Calculated properties

a collision-limit estimate on CCSD(T)//PBE0-D3(BJ) run on gas-phase reaction PtI3 → PtI2 + I (remark: not checked against measurements; spin-orbit coupling is treated only roughly; a large T1 diagnostic; the program warned about an electronic state) finished: upper bound on log10(k∞/s⁻¹) at 200 °C = 0.2, upper bound on log10(k∞/s⁻¹) at 300 °C = 2.8, upper bound on log10(k∞/s⁻¹) at 400 °C = 4.5